DFT results

Calculations on the N_O substitutional defect near the Al2O3/Al0.25Ga0.75N(0001) interface (0.7 Å into the amorphous Al2O3 from interface 1, the Ga face, (0001), of Al0.25Ga0.75N against Al2O3, at a site bonded to 2 Al + 1 Ga, Fermi level at the VBM of Al0.25Ga0.75N, against N2 molecules and O2 molecules) with HISS (remark: one site in one model; not checked against measurements) yield a formation energy, charge state +3 of 1.96 eV, a formation energy, charge state +2 of 2.58 eV, a formation energy, charge state +1 of 3.59 eV, a formation energy, charge state 0 of 5.20 eV and a formation energy, charge state -1 of 8.19 eV.
With RPBE//rev-vdW-DF2, we obtain for OC(O)CHCO adsorbed on Pt(111) (remark: the same calculation in rev-vdW-DF2 missed its lab check) an energy of formation from H2O(g), CH4(g) and H2(g) of 6.52 eV.
With HISS, we obtain for Ga-site W near the a-HfO2/a-InGa3Zn2O8 interface (0.9 Å into the amorphous InGa3Zn2O8 from interface 2, at a site bonded to 4 O, Fermi level at the VBM of amorphous InGa3Zn2O8, against bcc W and α-Ga) (remark: one site in one model; a hybrid's energy for a metal is a doubtful reference; not checked against measurements) a formation energy, charge state +1 of -1.09 eV and a formation energy, charge state 0 of 2.69 eV.
With HISS, we obtain for an O vacancy near the interface of amorphous Al2O3 on bixbyite In2O3(001) (4.8 Å into the bixbyite In2O3 from interface 2, at a site bonded to 4 In, Fermi level at the VBM of bixbyite In2O3, against O2 molecules) (remark: one site in one model; not checked against measurements) a formation energy, charge state 0 of 4.37 eV.
With RPBE//rev-vdW-DF2, we obtain for CHCHCCHCHCHO adsorbed on Rh(100) (remark: the same calculation in rev-vdW-DF2 missed its lab check) an energy of formation from CH4(g), H2O(g) and H2(g) of 7.75 eV.
Calculations on SiH3SiH2 adsorbed on Si-terminated NbSi2(10-12) precovered with 5.2 I per nm² (surface cell area 1.53 nm²) with RPBE//rev-vdW-DF2 (remark: the same calculation in rev-vdW-DF2 missed its lab check on clean surfaces; the layer rearranges into a higher form than its reference, and a lower one may exist) yield a reaction energy of formation from gaseous SiH4 and gaseous H2 of 0.11 eV.
Calculations on CH3O on acac-precovered Ru(0001) (2.5 acac/nm²) (1.59 nm² cell, acac: acetylacetonate) with rev-vdW-DF2 (remark: this method missed its lab check on clean surfaces) yield an energy of formation from CH4(g), H2O(g) and H2(g) of 0.51 eV.
Calculations on Mo(N(CH3)2)3 adsorbed on Mo/Si-terminated tetragonal MoSi2(110) with optB88-vdW//rev-vdW-DF2 (remark: the same calculation in rev-vdW-DF2 missed its lab check) yield a ΔEf [Mo(s), CH4(g), NH3(g), H2(g) reference] of 3.12 eV.